{"formula": "rhombohedral MgPo2Sc2Te2", "sg": "R-3m, no. 166", "xc": "r2SCAN+rVV10", "ΔEf [eV per atom]": -1.1}
{"formula": "monoclinic BiCl6Tl", "sg": "C2/m, no. 12", "case": "(010) face", "xc": "vdW-DF3-opt2", "surface energy σ [J/m^2]": 0.1}